Computed values

tetragonal YNiZnSi2 (I-4m2) by DFT-r2SCAN → computed band gap 0.00 eV
rhombohedral Li2SrCaI6 (R3) by r2SCAN+rVV10 → computed band gap 4.53 eV
tetragonal Ni9CuGe2 (P4/mmm) by DFT-r2SCAN → computed band gap 0.00 eV
BaZnSnF6 (P3) by DFT-HSE06 → computed band gap 5.44 eV
triclinic KVH2Cl8 (P-1) by DFT-HSE06 → computed band gap 1.93 eV
monoclinic RbZnInO3 (P2_1/m) by DFT-HSE06 → computed band gap 2.87 eV
Yb(IO3)3 (P21/c) by DFT-HSE06 → computed band gap 4.36 eV
monoclinic Yb5Re2O12 (C2/m) by DFT-HSE06 → computed band gap 0.44 eV
NdTm3S6 (P21/m) by DFT-HSE06 (remark: 4f levels left out) → computed band gap 1.79 eV
In3AlN4 (Cm) by DFT-HSE06 → computed band gap 1.41 eV
tetragonal BaAu6Ge2 (P4/mmm) by DFT-HSE06 → computed band gap 0.00 eV
monoclinic C17H12N2O3 (Cc) by DFT-HSE06 → computed band gap 2.98 eV